Within SCAN, tetragonal WSi2 (I4/mmm, #139) is found to have a density of states within about 0.2 eV of the Fermi level of 0.064 states/eV per atom. Within AM05, ordered NiSi0.25Ge0.75 (Pm, #6) is found to have a theoretical band gap of 0.00 eV. Within AM05, ordered NbAs0.5P0.5 (Imm2, #44) (ε_biax = +2% in the (001) plane, all other strains zero) (remark: doubtful) is found to have a density of states within about 0.2 eV of the Fermi level of 0.181 states/eV per atom. ordered Hf0.4Zr0.2Ti0.4N (R3m, #160) (ε_biax = -0.75% in the (0001) plane) was studied in LDA, where its volume equals 10.3 Å³ per atom.